First-principles data

Task: estimate the r²SCAN+rVV10 result for the ligand transfer F* + AlCl(CH3)2 → CH3* + AlFCl(CH3), which hands CH3 to a top Zr atom (originally bonded to 6 F) on β-ZrF4(-111) (1.80 nm² cell) (remark: not checked against measurements).
Answer: energy of the most strongly bound state found (relative to the separated reactants) -1.75 eV and reaction energy (from the most strongly bound state found to the separated products) 2.24 eV

Task: estimate the ωB97M-V//r²SCAN+rVV10 result for the ligand transfer F* + BBr3 → Br* + BFBr2, which hands Br to a top In atom (originally bonded to 6 F) on InF3(01-12) facet (1.17 nm² cell) (remark: not checked against measurements).
Answer: energy of the most strongly bound state found (relative to the separated reactants) -2.65 eV and reaction energy (from the most strongly bound state found to the separated products) 1.43 eV

Q: What does r²SCAN+rVV10 give for the ligand transfer F* + SiCl(CH3)3 → Cl* + SiF(CH3)3, which hands Cl to a top Hf atom (originally bonded to 5 F and 1 O) on amorphous HfO2 with 6.7 F/nm² (1.19 nm² cell) (remark: not checked against measurements; one patch of a glass that a learned potential made; the surface is metastable, as it has a lower form)?
A: The energy of the most strongly bound state found (relative to the separated reactants) is -1.27 eV and the reaction energy (from the most strongly bound state found to the separated products) is 1.12 eV.

Q: What does ωB97M-V//r²SCAN+rVV10 give for the ligand transfer F* + Zn(C2H5)2 → C2H5* + ZnF(C2H5), which hands C2H5 to a top Al atom (originally bonded to 2 O and 2 F) on fluorinated α-Al2O3(0001) with 10.2 F/nm² (1.37 nm² cell) (remark: not checked against measurements; the starting site has a lower form)?
A: The energy of the most strongly bound state found (relative to the separated reactants) is -1.56 eV and the reaction energy (from the most strongly bound state found to the separated products) is 1.94 eV.

Task: estimate the rev-vdW-DF2//r²SCAN+rVV10 result for the ligand transfer F* + AlCl(CH3)2 → Cl* + AlF(CH3)2, which hands Cl to a top Mg atom (originally bonded to 5 F) on MgF2(110) (1.58 nm² cell) (remark: not checked against measurements).
Answer: energy of the most strongly bound state found (relative to the separated reactants) -1.78 eV

Task: estimate the ωB97M-V//r²SCAN+rVV10 result for the ligand transfer F* + AlCl(CH3)2 → Cl* + AlF(CH3)2, which hands Cl to a top Sc atom (originally bonded to 5 F; already with 1 Cl in place of as many F) on 5-fold site on the ScF3(100) surface (1.62 nm² cell) (remark: not checked against measurements).
Answer: energy of the most strongly bound state found (relative to the separated reactants) -2.45 eV

Task: estimate the rev-vdW-DF2//r²SCAN+rVV10 result for the ligand transfer F* + TiCl4 → Cl* + TiFCl3, which hands Cl to a top Zr atom (originally bonded to 5 F and 3 O; already with 1 Cl in place of as many F) on fluorinated monoclinic ZrO2(-111), with 18.0 F per nm² (1.33 nm² cell) (remark: not checked against measurements; the starting surface has a lower form; the surface is metastable, as it has a lower form).
Answer: energy of the most strongly bound state found (relative to the separated reactants) -0.74 eV

Q: What does HSE06-D3(BJ)//r²SCAN+rVV10 give for the ligand transfer F* + SOCl2 → Cl* + SOFCl, which hands Cl to a top Zn atom (originally bonded to 5 F) on ZnF2(110) facet (1.65 nm² cell) (remark: not checked against measurements)?
A: The energy of the most strongly bound state found (relative to the separated reactants) is -1.30 eV and the reaction energy (from the most strongly bound state found to the separated products) is 0.91 eV.

Task: estimate the RPBE//r²SCAN+rVV10 result for the ligand transfer F* + AlCl2(CH3) → Cl* + AlFCl(CH3), which hands Cl to a top Ga atom (originally bonded to 3 F and 2 O) on fluorinated (010)-oriented beta-phase Ga2O3, fluorine areal density 11.6×10¹⁴ cm⁻² (1.37 nm² cell) (remark: not checked against measurements; the surface is metastable, as it has a lower form).
Answer: energy of the most strongly bound state found (relative to the separated reactants) -1.47 eV and reaction energy (from the most strongly bound state found to the separated products) 1.02 eV

Task: estimate the r²SCAN+rVV10 result for the ligand transfer F* + Zn(C2H5)2 → C2H5* + ZnF(C2H5), which hands C2H5 to a top Zn atom (originally bonded to 4 F and 1 O) on fluorinated wurtzite ZnO(10-10), with 11.9 F per nm² (1.34 nm² cell) (remark: not checked against measurements; the surface is metastable, as it has a lower form).
Answer: energy of the most strongly bound state found (relative to the separated reactants) -1.55 eV

Task: estimate the ωB97M-V//r²SCAN+rVV10 result for the ligand transfer F* + NbCl5 → Cl* + NbFCl4, which hands Cl to a top Ga atom (originally bonded to 5 F) on 5-fold site on the GaF3(01-12) surface (2.01 nm² cell) (remark: not checked against measurements).
Answer: energy of the most strongly bound state found (relative to the separated reactants) -2.43 eV

Q: What does rev-vdW-DF2//r²SCAN+rVV10 give for the ligand transfer F* + BCl3 → Cl* + BFCl2, which hands Cl to a top La atom (originally bonded to 9 F; already with 1 Cl in place of as many F) on LaF3(0001) facet (1.33 nm² cell) (remark: not checked against measurements)?
A: The energy of the most strongly bound state found (relative to the separated reactants) is -1.65 eV.